First-principles data

## monoclinic C5H13Cl3N2Zn [P2_1, monoclinic]
HSE06+D3 results
shortest distance from N to its first shell of neighbours: 1.024 Å
longest distance from N to its first shell of neighbours: 1.035 Å

## monoclinic C7H11NO4 [P2_1, monoclinic]
r2SCAN+D3(BJ) results
shortest distance from N to its first shell of neighbours: 1.333 Å
longest distance from N to its first shell of neighbours: 1.466 Å

## monoclinic C3Cl3N3 [C2/c, monoclinic]
HSE06+D3 results
shortest distance from N to its first shell of neighbours: 1.324 Å
longest distance from N to its first shell of neighbours: 1.326 Å

## monoclinic Ti7C2N5 [C2/m, monoclinic]
r2SCAN results
shortest distance from N to its first shell of neighbours: 2.111 Å
longest distance from N to its first shell of neighbours: 2.159 Å

## monoclinic ZnN6 [C2, monoclinic]
HSE06 results
shortest distance from N to its first shell of neighbours: 1.133 Å
longest distance from N to its first shell of neighbours: 1.221 Å

## C2N4O4S3 [C2/c]
HSE06+D3 results
shortest distance from N to its first shell of neighbours: 1.218 Å
longest distance from N to its first shell of neighbours: 1.564 Å

## tetragonal Rb2LaReN4 [I-4, tetragonal], at 0.5 GPa
HSE06 results
remark: doubtful: two programs disagree under PBEsol
shortest distance from N to its first shell of neighbours: 1.816 Å
longest distance from N to its first shell of neighbours: 1.816 Å

## C5H10N2O5 [C2/c]
rVV10 results
shortest distance from N to its first shell of neighbours: 1.021 Å
longest distance from N to its first shell of neighbours: 1.027 Å

## monoclinic C5H5FBrN [P2_1/m, monoclinic]
HSE06+D3 results
shortest distance from N to its first shell of neighbours: 1.066 Å
longest distance from N to its first shell of neighbours: 1.066 Å